With r²SCAN on r²SCAN+rVV10 geometries, we obtain for an In atom (bonded to 3 Cu of the surface) of reacted InI3 (split into In (on Cu) and 3 × I (on Cu)) on bare Cu(111) surface (coverage 1.14 per nm²) (remark: other products may be lower) an In Bader charge (ground state) of 0.50 e, a Q_Bader of In (final state, incl. core-hole charge) of 0.55 e and a ΔN_Bader of the adsorbate (core-hole state minus ground state, overestimates charge transfer) of 0.93. With r²SCAN, we obtain for a Zn atom (neighbours O at 1.88, 1.98 and 2.20 Å; H at 1.94 Å; nearest metal Zn at 2.59 Å; 1.68 Å from the defect) at an O vacancy holding one H (charge 0; as H on metal; the missing O was bonded to 1 Ga and 3 Zn; nearest metals Zn at 1.7 Å, Zn at 2.0 Å, Zn at 2.1 Å, Ga at 2.2 Å and Zn at 3.3 Å) in non-crystalline Ga-Zn oxide of metal composition Ga:Zn = 1:2 (remark: not checked against measurements; a learned potential made the glass; the isotropic part lacks core polarization; this form is never the stable one in HSE06) a ⁶⁷Zn Fermi contact coupling constant of 113 MHz, a principal value of A(⁶⁷Zn) with the smallest magnitude of 104 MHz, an intermediate-magnitude principal component of the zinc-67 hyperfine interaction of 111 MHz and a zinc-67 principal hyperfine parameter A of largest magnitude of 125 MHz. With harmonic transition-state theory on RPBE//rev-vdW-DF2, we obtain for the reaction CuI* + Al* → AlI* + Cu* on Al-terminated θ-CuAl2(001) precovered with 15.7 Al per nm² (1.46 nm² cell) (remark: the surface itself rearranges; an adsorbed state may be short-lived; the barrier may be too low, as DFT didn't follow the whole path; DFT didn't follow the whole path) a log10 of the reverse rate constant in s⁻¹ at 300 °C, per site at unit coverages of 6.0. Calculations on an O atom (neighbours Ga at 1.83 Å (which has 4 O), Ga at 2.00 Å (4 O), In at 2.22 Å (6 O); 5.35 Å from the defect) at an O vacancy holding one H (charge 0; as H on metal; the missing O was bonded to 1 Ga and 3 Zn; nearest metals Zn at 1.5 Å, Ga at 2.0 Å, Zn at 2.5 Å, Ga at 3.1 Å and Zn at 3.1 Å) in amorphous oxide with a metal composition of In:Ga:Zn = 1:3:6 with LAK on r²SCAN geometries (remark: not checked against measurements; a learned potential made the glass; this form is never the stable one in HSE06) yield a ¹⁷O isotropic hyperfine coupling constant of -40.4 MHz, a principal value of A(¹⁷O) with the smallest magnitude of -30.3 MHz, an oxygen-17 principal hyperfine parameter A of intermediate magnitude of -30.8 MHz and a largest-magnitude principal value of the ¹⁷O hyperfine tensor of -60.2 MHz. Calculations on an O atom (bonded to 1 In and 3 Zn; 2.82 Å from the defect) at interstitial H (charge -1; as H on metal; nearest metals In at 1.8 Å, In at 2.0 Å, Zn at 2.9 Å, Zn at 3.1 Å and In at 3.4 Å) in amorphous In-Zn oxide (In:Zn = 2:1) with HSE06 on r²SCAN geometries (remark: such values missed their lab check; a learned potential made the glass; usually not the lowest form at this charge) yield a ¹⁷O NMR quadrupolar coupling parameter C_Q of 1.83 MHz. Calculations on a Cl atom (in Cl3Ti; bonded to Ti; one of 3 alike) of the adsorbed product of the step O-H* + TiCl4 → O-TiCl3* + HCl on hydroxylated wurtzite ZnO(10-10), with 3.0 terminal OH, 3.0 bridging OH and 3.0 H2O per nm² (coverage 0.75 per nm²) with PBEsol ΔSCF on r²SCAN+rVV10 geometries (remark: not checked against measurements; the product may have lower forms) yield a Cl 2p3/2 binding energy shift relative to Cl bonded to Ti in gas-phase TiCl4 of -3.54 eV. With rev-vdW-DF2, we obtain for the reaction NiCp2* → Ni(cyclo[CCHCHCHCH])(Cp)* + H* on Al-terminated Ni2Al3(10-11) a carbon-hydrogen distance in the activated complex (bond being broken) of 1.75 Å, a ν‡ (magnitude of the imaginary frequency, fixed slab) of 960 1/cm, a q_ads(TS), net Bader charge of -1.57 e and a ZPE(TS) − ZPE(reactant state) of -0.18 eV. With GGA-PBEsol, we obtain for the band of the scissor of NH2 bonded to Si (2 modes per cell) at the reacting site after the step N-H* + Mo(NtBu)2(NMe2)2 → N-Mo(NtBu)2(NMe2)* + HNMe2 on β-Si3N4(0001) with surface densities of 6.0 nm⁻² for NH2 and 6.0 nm⁻² for NH (1.5 nm² cell) (remark: not checked against measurements; the product may have lower forms; rough, from few k-points) an in-plane infrared intensity I_x + I_y per cell of 8.6 km/mol. With r²SCAN+rVV10, we obtain for O-covered InP(110) at a coverage of 0.7 O atoms/nm², starting from the clean surface (1.47 nm² cell) (remark: this coverage is unstable against its neighbours, or a lower structure was missed) an average Bader charge on added O atoms coordinated to 1 P of -1.43 e and a ⟨d(O–P)⟩ for added O bonded to 1 P of 1.511 Å. Calculations on the loss of one H atom from adsorbed CH3CH2C(O)CHCCCH to the Ir(100) surface, leaving CH2CH2C(O)CHCCCH* and H* with RPBE//rev-vdW-DF2 yield an E_TS − E_IS, with the adsorbed reactant as initial state of 0.66 eV. Calculations on the Li_Zn–Al_Zn center in zinc selenide (charge 0, Cs symmetry) with HSE06 at r²SCAN's lattice yield an average distance between the defect Li and its 4 neighbouring Se atoms in a supercell of 64 lattice sites sampled at a single k-point of 2.461 Å and an average distance between the defect Al and its 4 neighbouring Se atoms in a supercell of 64 lattice sites sampled at a single k-point of 2.403 Å. With r²SCAN, we obtain for an O atom (bonded to 2 In and 2 Ga; 3.48 Å from the defect) at interstitial H (charge -1; as a hydroxyl; nearest metals In at 2.5 Å, In at 2.6 Å, In at 2.7 Å, Ga at 2.8 Å and Ga at 3.1 Å) in non-crystalline In-Ga oxide of metal composition In:Ga = 2:1 (remark: not checked against measurements; a learned potential made the glass; metals trap two of the electrons, and in HSE06 such forms are almost never as stable as charge +1; includes a lasting rearrangement of the glass; without the cell's charged background, about 0.2 eV higher per unit of positive charge; with the core hole its sign may differ) an O 1s binding energy shift without final-state effects, relative to the O average in the defect-free film of 0.22 eV and a defect-induced initial-state shift in the O 1s binding energy of the same atom of 0.13 eV. Calculations on an O atom (bonded to 2 In, 1 Ga and 1 Zn at 1.84 to 2.30 Å) in amorphous oxide with a metal composition of In:Ga:Zn = 4:1:1 (defect-free, quenched sample 6) with r²SCAN (remark: such values missed their lab check; a learned potential made the glass) yield a ¹⁷O NMR quadrupolar coupling parameter C_Q of -2.80 MHz and an asymmetry η_Q of the quadrupole coupling tensor of 0.12. With PBE0-D3(BJ)/SMD//B3LYP-D4, we obtain for the aqueous cleavage of the Si-Si bond of Si(OH)2-Si on an edge of a ten-atom cage cut from silicon and capped with H, as on a (100) face (a cluster model of silicon) by acid hydrolysis with H3O⁺ (3 further explicit waters, etchant at 1 mol/L, direct path with no adduct) (remark: this method missed its lab check; in ωB97M-V/SMD it lies below a neighboring minimum, so is no barrier from that side; probably too high, as the hydronium must stay beside the bond) a ΔG(separated reactants → TS2) at 25 °C with 2 H transfers in TS2 of 102.9 kJ/mol. With CCSD(T)//ωB97X-D3(BJ), we obtain for the gas-phase ion-pair formation e⁻ + CoCl2(SMe2) → CoCl(SMe2)⁺ + Cl⁻ + e⁻ (remark: not checked against measurements) an E_th (thermochemical, 0 K) of 7.43 eV. With r²SCAN on HSE06 geometries, we obtain for the Si_Al–Hf_Al center in α-alumina (No. 167) (charge +1, spin 1/2, about C3 symmetry, nucleus: Al with 6 O at 1.81 to 2.01 Å, 3.8 Å from the atom with the most spin, mean of 3 alike) (remark: this charge is never the stable one; the sign means little, as η is near 1) a ²⁷Al C_Q of -3.94 MHz. With PBEsol ΔSCF on HSE06 geometries, we obtain for an O atom (bonded to 3 Al at 1.77 to 1.87 Å; 4.3 Å from the defect's centre; 4.6 Å into the amorphous Al2O3 from the interface) at an O vacancy (charge 0; 0.4 Å into the amorphous Al2O3 from the interface) in a stack of a-Al2O3/a-InGaZnO4 stack (remark: atoms' shifts narrowly missed their lab check; one small model of the interface; includes a wider rearrangement of the stack) an oxygen 1s binding energy minus its average over the interior of the amorphous Al2O3 lacking the defect of -0.73 eV, an initial-state part of ΔE_B(O 1s) w.r.t. the mean E_B of interior sites in amorphous Al2O3 with the defect absent of -0.70 eV and a final-state contribution to the O 1s core-level shift relative to the mean line inside defect-free amorphous Al2O3 of -0.03 eV. Calculations on Al(CH3CH(CH2)CH3)F* on Al/Ru-terminated RuAl(110) with r²SCAN+rVV10//rev-vdW-DF2 (remark: the same calculation in rev-vdW-DF2 missed its lab check; the slab's lower magnetic state isn't used) yield a reaction energy to form it from solid aluminum and gaseous CH4, HF and H2 of -0.59 eV. Calculations on the carbon interstitial (C_i) in the vicinity of the Al2O3–4H-SiC(0001) interface (4.4 Å into the amorphous Al2O3 from interface 2, the C face, (000-1), of 4H-SiC against Al2O3, bonded to 1 Al + 2 O at charge +2, bonded to 3 Al + 1 O at charge -2) with r²SCAN (remark: one site in one model; a metastable level in HSE06; includes a wider rearrangement of the stack; not converged with the cell's size; the same calculation in HSE06 missed its lab check) yield an ε(+2/+1) − E_VBM, 4H-SiC of 1.38 eV and an ε(+1/0) − E_VBM, 4H-SiC of 0.68 eV. Calculations on the gas-phase oxidative addition CoCp(CO) + HBr → CoHCpBr(CO) with CCSD(T)//ωB97X-D3(BJ) (remark: the same calculation in ωB97M-V missed its lab check on transition metals' reaction enthalpies; a species has a lower, rearranged form) yield a heat of reaction ΔH at 298 K of -129.0 kJ/mol. Calculations on the Mn_Ga–F_N center in gallium nitride (charge -1, spin 5/2, about C1 symmetry) with DD-PBE0 on HSE06 geometries yield a total spin-up minus spin-down population of the F atoms of 0.06 electrons, a total spin-up minus spin-down population of the Ga atoms of 0.14 electrons, a total spin-up minus spin-down population of the Mn atoms of 4.52 electrons and a total spin-up minus spin-down population of the N atoms of 0.28 electrons. Calculations on Cr_Mg in magnesium oxide (charge +2, spin 1, about C2h symmetry, nucleus: Mg with 6 O at 2.06 to 2.14 Å, 3.01 Å from the atom with the most spin, mean of 8 alike) with DD-PBE0 on HSE06 geometries yield a C_Q(²⁵Mg) of -1.83 MHz and a Voronoi spin population of the atom of 0.002 electrons. With r²SCAN+rVV10//rev-vdW-DF2, we obtain for the reaction CH3* → CH2* + H* on Si-terminated PtSi(011) (axes b < a < c) precovered with 15.8 Si per nm² (1.58 nm² cell) (remark: the same calculation in rev-vdW-DF2 missed its lab check on clean surfaces' barriers; the surface itself rearranges; the layer rearranges into a lower form than its reference; an adsorbed state may be short-lived; the barrier may be too high, as the path starts above the reactants' lowest state; the search may have missed a lower arrangement of the layer) a reverse activation barrier from the separately adsorbed products of 2.24 eV. Calculations on Co on Hf's site in HfSiO4 (I41/amd) (charge 0, spin 5/2, about Cs symmetry, nucleus: O with 1 Si at 1.64 Å, 1 Co at 2.12 Å and 1 Hf at 2.22 Å, 2.12 Å from the atom with the most spin) with r²SCAN on HSE06 geometries yield an electric quadrupole interaction constant eQV_zz/h of O-17 of 3.42 MHz and a Voronoi spin population of the atom of 0.102 electrons.